Simulation summary

When the reaction P-O + CH3OH → P-OCH3 + H-O of one molecule with one P-O bond in Si28B6P4O75 model of BPSG with three B and two P for every 14 Si (one typical site, d(P–O) = 1.59 Å, ∠P–O–Si = 129°, attacked P coordination 4 O, leaving O coordination 1 P + 1 Si) is calculated with PBE0-D3(BJ) on r2SCAN+rVV10 geometries (remark: the glass is a bond-switching model), the calculated HOMO–LUMO gap at Γ of the initial molecule-free cell is 7.73 eV, the calculated Eg(Γ) of the cell in the reactant complex is 7.14 eV and the calculated zone-centre energy gap of the cell at the product geometry is 7.75 eV.
We ran r2SCAN+rVV10 on the reaction Si-Si + NH3 → Si-NH2 + H-Si of one molecule with one Si-Si bond in silicon-rich hydrogenated amorphous silicon nitride (SiN:H) with 13% H (modelled as Si52N56H16) (at one 2.6 Å bond picked for a low transition state, with the attacked Si bonded to 2 N and 2 Si, and the leaving Si to 1 N and 3 Si at angles of 109°, 112° and 126° to the bond) (remark: the glass is a bond-switching model; a higher saddle may lie on the way) and found that its calculated Eg(Γ) at the transition state is 2.03 eV.
When the reaction Si-O + HCl → Si-Cl + H-O of one molecule with one Si-O bond in amorphous Si40O70 cell representing SiOₓ at x = 1.75 (one typical bond, r = 1.62 Å, θ(Si–O–Si) = 127°, nearest neighbors of attacked Si: 4 O, of leaving O: 2 Si) is calculated with r2SCAN+rVV10 (remark: the glass is a bond-switching model), the calculated HOMO–LUMO gap at Γ of the initial molecule-free cell is 4.81 eV, the calculated Eg(Γ) of the cell in the reactant complex is 4.80 eV, the calculated Eg(Γ) at the transition state is 4.88 eV and the calculated zone-centre energy gap of the cell at the product geometry is 4.90 eV.
We ran PBE0-D3(BJ) on r2SCAN+rVV10 geometries on the reaction Si-Si + HCl → Si-Cl + H-Si of one molecule with one Si-Si bond in amorphous Si44O66 cell representing SiOₓ at x = 1.5 (at one 2.38 Å bond selected for low transition-state energy, attacked Si coordinated by 3 O and 1 Si, leaving Si by 2 O and 2 Si, its other bonds at 108°, 108° and 115° to the breaking bond) (remark: the glass is a bond-switching model; the highest of 2 saddles) and found that its calculated Eg(Γ) at the transition state is 4.60 eV.
When the reaction Si-Si + CH3OH → Si-OCH3 + H-Si of one molecule with one Si-Si bond in hydrogenated amorphous silicon carbide (SiC:H) with 42% H (modelled as Si40C44H60) (at one 2.4 Å bond picked for a low transition state and for a low product, with the attacked Si bonded to 3 C and 1 Si, and the leaving Si to 3 C and 1 Si at angles of 96°, 101° and 118° to the bond) is calculated with PBE0-D3(BJ) on r2SCAN+rVV10 geometries (remark: the glass is a bond-switching model), the calculated HOMO–LUMO gap at Γ of the initial molecule-free cell is 4.32 eV, the calculated Eg(Γ) of the cell in the reactant complex is 4.32 eV, the calculated Eg(Γ) at the transition state is 4.36 eV and the calculated zone-centre energy gap of the cell at the product geometry is 4.32 eV.
We ran r2SCAN+rVV10 on the reaction Si-O + H2S → Si-SH + H-O of one molecule with one Si-O bond in amorphous silicon oxycarbide with 9% C and no H (modelled as Si42C10O64) (at one 1.67 Å bond picked as typical, with the attacked Si bonded to 3 O and 1 C, and the leaving O to 2 Si at an angle of 131° to the bond) (remark: the glass is a bond-switching model) and found that its calculated HOMO–LUMO gap at Γ of the initial molecule-free cell is 5.06 eV, its calculated Eg(Γ) of the cell in the reactant complex is 4.21 eV and its calculated zone-centre energy gap of the cell at the product geometry is 4.74 eV.
When the reaction Si-O + H2S → Si-SH + H-O of one molecule with one Si-O bond in amorphous La2Si2O7 (at one 1.66 Å bond picked as typical, with the attacked Si bonded to 4 O, and the leaving O to 2 Si at an angle of 118° to the bond) is calculated with PBE0-D3(BJ) on r2SCAN+rVV10 geometries (remark: a learned potential made the glass; the highest of 2 saddles; a higher saddle may lie on the way), the calculated Eg(Γ) at the transition state is 6.42 eV.
We ran PBE0-D3(BJ) on r2SCAN+rVV10 geometries on the reaction Mg-O + HCl → Mg-Cl + H-O of one molecule with one Mg-O bond in MgSiO3 with an amorphous structure (a 1.88-Å bond chosen so that the product is low in energy, with 4 O on the attacked Mg and 1 Si plus 2 Mg on the leaving O at 118° and 119° to the bond) (remark: a learned potential made the glass; the molecule splits at another bond first; the attacked bond doesn't fully break) and found that its calculated zone-centre energy gap of the cell at the product geometry is 6.35 eV.